compound & symmetry & method & remark & result \\
\hline
RuO₂(101) on a Nd₂O₂Se(0001) substrate, lattice match 2 & - & r2SCAN+rVV10 & this method failed a lab check: work of separation & work of separation 1.45 J/m^2 \\
CsBr(100) on top of SrTiO₃(100) & - & r2SCAN+rVV10 with HSE06 band edges & - & hole barrier from CsBr into SrTiO₃ -0.590 eV; electron barrier from SrTiO₃ into CsBr 1.64 eV \\
LuS(100) on a Ti₃O(0001) substrate & - & r2SCAN+rVV10 & - & work of separation 2.22 J/m^2; shortest nearest-neighbor distance across the interface 2.52 Å; interfacial contact potential -2.22 eV \\
bilayer with PtSeTe on top of HfSe₂ & - & r2SCAN+rVV10 with HSE06 band edges & unreliable, as it has next to no gap; this method failed a lab check: barrier for holes & hole barrier from HfSe₂ into PtSeTe -0.930 eV \\
bilayer with LaOCl on top of HfS₂ & - & r2SCAN+rVV10 & - & areal binding energy 11.7 meV Å⁻²; vdW gap width 3.30 Å; interface dipole potential step -0.0754 eV \\
AsSe₂Te & No. 1 & HSE06 hybrid DFT & - & calculated E_g^dir 1.58 eV \\
P4/nmm BiOCl(001) on P4/nmm BiOI(001) & - & r2SCAN+rVV10 & - & work of separation 0.335 J/m^2; shortest nearest-neighbor distance across the interface 3.84 Å; interfacial dipole energy 0.335 eV \\
LaRhO₃(100) with a Pt(110) overlayer & - & r2SCAN+rVV10 with HSE06 band edges & this method failed a lab check: a barrier's change between two metals on one substrate & n-SBH 1.17 eV; p-SBH 0.972 eV \\